Crystal  Symmetry  Case  Method  Remark  Result  measured
tetragonal La2Co3As4  P-4m2  -  r2SCAN + spin-orbit coupling  -  magnetocrystalline anisotropy coefficient -0.018 MJ/m³; magnetocrystalline anisotropy energy -0.0063 meV per magnetic atom  -
monoclinic La2Ti2O5Se2  C2/m  -  DFT (r2SCAN)  -  electron polaron effective mass 2.2 m0  -
rhombohedral Fe4GaGe3  R3  -  r2SCAN + spin-orbit coupling  -  orbital magnetic moment of gallium with spins along c 0.000 μ_B; Ga orbital moment for magnetization along the a axis -0.003 μ_B  -
monoclinic PbTi2O6  C2/m  Nb replacing Ti, equilibrated with the crystal's decomposition phases  r2SCAN with HSE06 band edges  further charges may be stable  formation energy (E_F = E_g/2) -0.63 eV  -
EuPtCd  Pnma  -  r2SCAN+U  -  average on-site plus induced spin moment μ_s per Eu 7.11 μ_B  -
orthorhombic Fe3Rh4Ir  Pmma  -  DFT (r2SCAN)  -  V_zz(Ir) -4.45 ×10²¹ V/m²; η_Q(Ir) 0.64; unsigned quadrupole coupling constant (QCC) of Ir 87.8 MHz; highest-frequency Ir NQR line 46.9 MHz  -
monoclinic CaHfSi2O7  C2  -  DFT (r2SCAN)  -  Ca root mean square displacement (1D RMSD) at 298 K 0.103 Å; Hf root mean square displacement (1D RMSD) at 298 K 0.058 Å; Si root mean square displacement (1D RMSD) at 298 K 0.062 Å; O root mean square displacement (1D RMSD) at 298 K 0.086 Å  -
Dy on an AlN(10-10) substrate  -  -  DFT (r2SCAN)  -  specific interfacial energy -0.44 J/m²  -
tetragonal PdAu2Zn  P4/mmm  197Au Mössbauer spectroscopy  DFT (r2SCAN)  -  electric quadrupole splitting at the gold nucleus -1.51 mm/s; V_zz(Au) -13.6 ×10²¹ V/m²; η_Q(Au) 0.53  -
orthorhombic Mg3IrAg  Cmcm  -  DFT (r2SCAN)  -  V_zz(Ir) -8.33 ×10²¹ V/m²; η_Q(Ir) 0.15; unsigned quadrupole coupling constant (QCC) of Ir 164 MHz; highest-frequency Ir NQR line 82.5 MHz; η_Q(Ag) 0.67  -
monoclinic TlHgCdCl5  C2/c  -  r2SCAN+rVV10  -  V_zz(Hg) -12.9 ×10²¹ V/m²; η_Q(Hg) 0.70; unsigned quadrupole coupling constant (QCC) of Hg 121 MHz; highest-frequency Hg NQR line 65.2 MHz  -
NaHf2(AsO4)3  R-3c  Nb on Hf's site  r2SCAN with HSE06 band edges  -  0–0 transition energy for hole capture starting from charge state -1 3.63 eV  -
tetragonal CuIn3P2Te2  P-4m2  -  HSE06 + spin-orbit coupling  -  number density of carriers of each sign without doping at 300 K 4.2e+12 per cm³  -
tetragonal Mg6CdZnO8  P4/mmm  vanadium replacing Mg, 1b (0, 0, 0.5)  r2SCAN with HSE06 band edges  -  0–0 transition energy for hole capture starting from charge state 0 1.88 eV  -
orthorhombic Cd2SnO4  -  -  r2SCAN + spin-orbit coupling  The undoped crystal's own electrons and holes change the coefficient by 10 μV/K or more up to 10¹⁸ per cm³ at 900 K, and the second set's often at heavier doping and lower temperature too. Those values hang on the gap, and on giving electrons and holes the same relaxation time. r2SCAN usually makes a gap too narrow. HSE06 gives these bands a gap of 2.05 eV  intrinsic S at 600 K -793 μV/K  -
SnSe3  P21/m  -  HSE06 + spin-orbit coupling  -  thermopower S (undoped, best-conducting direction, 600 K) -7 μV/K; thermopower S (undoped, best-conducting direction, 900 K) -9 μV/K  -
cubic Sc11Ir4  Fm-3m  -  DFT (r2SCAN)  -  first (lowest) plasmon energy 12.59 eV  -
SrIrZn3  P4/nmm  193Ir Mössbauer spectrum  DFT (r2SCAN)  -  electric quadrupole splitting at the iridium nucleus -1.76 mm/s; V_zz(Ir) -11.4 ×10²¹ V/m²; η_Q(Ir) 0.00  -
C15 MgCu2  -  -  DFT (PBE)  -  longitudinal elastic wave velocity 5.00 km s⁻¹; shear sound velocity 2.58 km s⁻¹; Debye temperature (Θ_D) 351 K  Debye temperature 332 K (C15)
PdSn on a H-terminated diamond(100) substrate  -  -  DFT (r2SCAN)  -  specific interfacial energy 1.18 J/m²  -
hexagonal Sc2Co3Al  P63/mmc  -  DFT (r2SCAN)  -  stiffness constant D in the magnon dispersion E = Dq² 691 meV Å²; exchange stiffness A 12 pJ/m  -
Cr2PtN  Pmmn  -  r2SCAN + spin-orbit coupling  -  N orbital moment for magnetization along the b axis -0.002 μ_B; orbital magnetic moment of platinum with spins along c -0.014 μ_B; orbital magnetic moment of nitrogen with spins along c 0.002 μ_B  -
cubic Sr4MgFe3O12  Im-3m  -  DFT (r2SCAN)  -  stiffness constant D in the magnon dispersion E = Dq² 366 meV Å²; exchange stiffness A 6.7 pJ/m  -
double perovskite Ba2TmNbO6  -  F replacing O, under the most favorable growth conditions for the defect  r2SCAN with HSE06 band edges  further charges may be stable  E_form at the VBM (q = 0) 0.81 eV  -